DFT results

Q: What does harmonic transition-state theory on RPBE//rev-vdW-DF2 give for the reaction Rh(hfac)(CO)2* → Rh(CO)2* + hfac* on Rh(211) precovered with 1.1 hfac per nm² (1.78 nm² cell, hfac: hexafluoroacetylacetonate) (remark: DFT didn't follow the whole path; may be too fast, as any rise to the separated fragments isn't counted; the reactant is unbound in this method, so this means little)?
A: The decadic logarithm of the forward rate coefficient in s⁻¹ at 200 °C is 9.4, the decadic logarithm of the forward rate coefficient in s⁻¹ at 300 °C is 10.1 and the decadic logarithm of the forward rate coefficient in s⁻¹ at 400 °C is 10.7.